Calculated properties

Zn6As3BrCl2 [P31m]
functional: PBE+D3(BJ)
mean atomic volume: 24 Å³ per atom